We ran r2SCAN on AlGa2Y (Cmcm) and found that its wavelength (dip in reflectance) is 520 nm and its reflectance (dip in reflectance) is 60 %.
We ran r2SCAN on Sc2Y2O (P4/mmm) and found that its wavelength (dip in reflectance) is 610 nm and its reflectance (dip in reflectance) is 44 %.
When Ag2CuY (Cmcm) is calculated with r2SCAN, the wavelength (dip in reflectance) is 410 nm and the reflectance (dip in reflectance) is 45 %.
We ran r2SCAN on AuAg3Mg4 (R-3m) and found that its wavelength (dip in reflectance) is 660 nm and its reflectance (dip in reflectance) is 70 %.
We ran r2SCAN on InRu6Hf5 (Immm) and found that its wavelength (dip in reflectance) is 480 nm and its reflectance (dip in reflectance) is 46 %.
We ran r2SCAN on HfZrRhCu (F-43m) and found that its wavelength (dip in reflectance) is 460 nm and its reflectance (dip in reflectance) is 26 %.
When Pb2K5S5 (C2/m) is calculated with r2SCAN+rVV10, the wavelength (dip in reflectance) is 740 nm and the reflectance (dip in reflectance) is 11 %.
We ran r2SCAN on Ru4Zr5Mg (P4/mmm) and found that its wavelength (dip in reflectance) is 400 nm and its reflectance (dip in reflectance) is 46 %.
When Nb5Mo4 (I4/mmm) is calculated with r2SCAN, the wavelength (dip in reflectance) is 550 nm and the reflectance (dip in reflectance) is 58 %.
When BiTiS2 (P2/c) is calculated with r2SCAN, the wavelength (dip in reflectance) is 560 nm and the reflectance (dip in reflectance) is 42 %.
When Zr2Rh2In (P4/mbm) is calculated with r2SCAN, the wavelength (dip in reflectance) is 670 nm and the reflectance (dip in reflectance) is 49 %.
We ran r2SCAN on Ni2CaSb2 (C2/m) and found that its wavelength (dip in reflectance) is 450 nm and its reflectance (dip in reflectance) is 34 %.